reaction PH<sub>2</sub>(CF<sub>3</sub>)(g) + e⁻ → PH(CF<sub>3</sub>)(g) + H⁻(g) by ωB97M-V//ωB97X-D3(BJ) (remark: not checked against measurements) → thermochemical threshold energy at 0 K 2.76 eV
Cl substituting for Mo at the coincidence interface of tetragonal MoSi2(110) with N-terminated TiN(111), substituting for Mo 0.4 Å from the interface plane, one solute atom per 0.71 nm², matched at 4:9 surface cells, rotated by 0.1°, TiN strained by 0.9% and 0.6% by DFT (r2SCAN) (remark: not checked against measurements; an idealized interface, with no sites tried inside the TiN; the solute relaxes over 1 Å off that site) → segregation energy from a substitutional site in bulk MoSi2 (negative if bound) -5.00 eV